First-principles data

Q: What does HSE06 (partly with r2SCAN force constants) + T-matrix give for substitutional Er on the Si site (Er_Si) in β-N₄Si₃ (defect charge of -1) (remark: not checked against measurements; the defect's scattering is probably a little low; a charged defect's resonance can depend on the cell's size; this method makes the pure crystal's conductivity far too high)?
A: The ν_res, lowest resonant scattering frequency of phonons, sharp or broad, from phase shifts is 2.4 THz.

Task: estimate the r2SCAN + T-matrix result for a Ru substitutional (Ru_Si) in c-Si (electrically neutral) (remark: not checked against measurements).
Answer: ν_res, lowest resonant scattering frequency of phonons, sharp or broad, from phase shifts 2.9 THz

Task: estimate the r2SCAN + T-matrix result for substitutional Nb on the Si site (Nb_Si) in beta-CSi (defect charge of +1) (remark: not checked against measurements; the defect's scattering is probably a little low; a charged defect's resonance can depend on the cell's size).
Answer: ν_res, lowest resonant scattering frequency of phonons, sharp or broad, from phase shifts 5.3 THz

Task: estimate the HSE06 (partly with r2SCAN force constants) + T-matrix result for substitutional P on the O site (P_O) in α-Al₂O₃ (R3̄c, no. 167) (defect charge of -1) (remark: not checked against measurements; the defect's scattering is probably a little low; a charged defect's resonance can depend on the cell's size).
Answer: ν_res, lowest resonant scattering frequency of phonons, sharp or broad, from phase shifts 4.8 THz